Computed values

- BrNaO₂S(010) surface (P2₁/m, No. 11), thickness t = 5.5 Å: HSE06 calculated direct band gap 2.753 eV
- Al₆N₅P (P31m, No. 157), germanium on the phosphorus site, on 1 of 6 sublattice sites: HSE06 (remark: doubtful: it includes the strain energy of another functional's geometry) ΔE_sub 4.15 eV
- As₂CuLu (P4/nmm, No. 129): vdW-DF mean density of states in a window of roughly ±0.2 eV centred on E_F 0.198 states/eV per atom
- RhSbSe (P213): TPSS calculated maximum bandgap in the neighbourhood of the Fermi energy 0.726 eV, calculated gap between the highest occupied and lowest unoccupied levels 0.726 eV
- NaS₃Tl (Cm, No. 8): LDA calculated maximum bandgap in the neighbourhood of the Fermi energy 0.939 eV, calculated gap between the highest occupied and lowest unoccupied levels 0.939 eV
- HfZr3CN3 (P4mm), (110) surface, 11.4 Å film: rev-vdW-DF2 (remark: doubtful) mean density of states in a window of roughly ±0.2 eV centred on E_F 0.351 states/eV per atom
- AlNaO₆Pb₂ (R3, No. 146): AM05 calculated maximum bandgap in the neighbourhood of the Fermi energy 0.717 eV, calculated gap between the highest occupied and lowest unoccupied levels 0.717 eV
- SbScY (P4/nmm, No. 129): HSE06 calculated bandgap energy 0.00 eV
- Cu₂S₅Sr₂U (C2/m, No. 12): HSE06 maximum site-projected spin moment 1.871 Bohr magnetons
- ClSbSe (P3m1, No. 156): PET-MAD-S 1.6+D3(BJ) (machine-learned potential) volume per atom 27.6 Å^3/atom
- Sr2FeNiO6 (Fm-3m), neutral Fe vacancy, 40-atom cell: r²SCAN mean outward displacement of first-shell atoms from the defect site 0.174 Å, largest host-atom relaxation distance 0.174 Å
- ZrTiSe3Te (P3m1), neutral Te vacancy, 54-atom cell: r2SCAN+D3(BJ) mean density of states in a window of roughly ±0.4 eV centred on E_F 0.374 states/eV per atom
- BiFO₂Pb (P2₁/m, No. 11), tin on the lead site, on 1 of 6 sublattice sites: SevenNet-0 (machine-learned potential) ΔE_sub -0.33 eV
- BaNi4Au8 (I4/mmm), neutral Ni-on-Au antisite (10-fold site), 26-atom cell, from the pure elements: r²SCAN formation energy 0.73 eV
- CGe₃Si₄ (Cm, No. 8): HSE06 mean density of states in a window of roughly ±0.4 eV centred on E_F 0.042 states/eV per atom
- CsCu₄S₃ (P4/mmm, No. 123), nickel on the copper site, on 1 of 16 sublattice sites: SOGGA (remark: doubtful: it includes the strain energy of another functional's geometry) ΔE_sub 0.11 eV